Calculated properties

Compound	Space group	Theory	Formation energy per atom [eV/atom]
trigonal BiGaSO₆	P312	RPA@r2SCAN	-1.31